DFT results

## Ba2 Hf1 O9 Sr1 Zr2 in P-3m1
SevenNet-0 (machine-learned potential) results
ΔHf: -3.3 eV/atom

## ordered AlP₀.₂As₀.₆Sb₀.₂ in C2, ordered C2 structure with 50% unlike-atom pairs
hybrid DFT (HSE06) results
ΔHf: -0.6 eV/atom

## Al1 As1 Bi1 Ga1 in Pmn2₁
hybrid DFT (HSE06) results
remark: doubtful: it includes the strain energy of another functional's geometry
ΔHf: -0.2 eV/atom

## LuAgPb in P63mc
hybrid DFT (HSE06) results
remark: doubtful: it includes the strain energy of another functional's geometry
ΔHf: -0.4 eV/atom